Computed values

Ni2La2Mg [P4/mbm, tetragonal], -1% biaxial strain in the (001) plane
functional: PBEsol
volume: 21 Å³ per atom

Hg4Se3S [P-43m, cubic]
functional: PBEsol
lowest optical phonon at the zone centre (negative if imaginary): 19.58 cm⁻¹